PBEsol predicts that In₆CdZn₂Y₃ (space group #12) has a formation enthalpy of -0.44 eV/atom.
PET-OMAD-S (machine-learned potential) predicts that InBaN (space group #129) has an average volume per atom of 23.3 A^3/atom.
r2SCAN predicts that MoV₂Te₆ (space group #12) (-0.75% [010] uniaxial strain) (remark: doubtful) has an electronic DOS in a window of about ±0.2 eV centered on the Fermi energy of 0.342 states/eV per atom.
PET-OMat-S (machine-learned potential) predicts that Sc3TiRh2 (space group P4mm) has an elastic tensor component C44 of 45.79 GPa, an isotropic Poisson ratio (VRH) of 0.327, a longitudinal acoustic velocity (polycrystalline average) of 4.639 km/s, an isotropic aggregate VS of 2.354 km/s and a Debye temperature from elastic constants of 296.0 K.
HSE06 predicts that Tl₂MgSiTe₄ (space group #121) (-3% [100] uniaxial strain) has a cell length c of 7.052 Å, a crystal density of 6.314 g/cc, an average nearest-neighbor distance ⟨dNN⟩ of 2.810 Å, a shortest Mg–X distance (X in the first shell) of 2.818 Å, a largest Mg–ligand distance in the first coordination shell of 2.818 Å and an average Poisson strain of 0.866 %.
PBEsol predicts that CuPtSbS₂ (space group #36) has an electronic DOS in a window of about ±0.2 eV centered on the Fermi energy of 0.176 states/eV per atom, a VRH shear modulus G of 41.41 GPa, an E_Hill of 110.5 GPa, an isotropic Poisson ratio (VRH) of 0.335, a longitudinal acoustic velocity (polycrystalline average) of 4.589 km/s and an isotropic aggregate VS of 2.289 km/s.
HSE06 predicts that CuPdScY (space group #216) has a frequency of the lowest Γ-point optical mode (negative values denote imaginary frequencies) of 67.28 cm^-1.
r²SCAN+D3(BJ) gives I8BrCl3 (space group P1) (-1.5% biaxial strain in the (100) plane) (remark: without LO-TO splitting) a highest Γ-point phonon frequency of 313 cm^-1.
r2SCAN predicts that Lu6In2O (space group Fm-3m) (remark: doubtful: the result may have an error that comes from the set-up or the analysis) has a frequency of the lowest Γ-point optical mode (negative values denote imaginary frequencies) of 57.72 cm^-1 and an orientation-averaged linear thermal expansion coefficient αL(300 K) of 11.66 ppm/K.
HSE06 gives Cd₅STe₄ (space group #119) a computed minimum direct band gap of 1.446 eV.
B3LYP gives Ga₅InSb₆ (space group #156) a computed minimum direct band gap of 0.604 eV.
PBEsol predicts that Ga₂InAs₃ (space group #44) (remark: without LO-TO splitting) has a highest Γ-point phonon frequency of 258 cm^-1.
r2SCAN predicts that PbRb₂F₂Cl₂ (space group #139) (in the Cs₂PbF₂Cl₂ lattice) has a computed bandgap energy of 3.94 eV.
LDA gives O (space group #136) (at p = 1.5 GPa) a frequency of the lowest Γ-point optical mode (negative values denote imaginary frequencies) of -25.92 cm^-1.
HSE06 predicts that Ga₃N₂Sb (space group #8) has an average volume per atom of 16.3 A^3/atom.
r2SCAN predicts that Cd2Zn4S5Se (space group R3m) (remark: without LO-TO splitting) has a highest Γ-point phonon frequency of 342 cm^-1.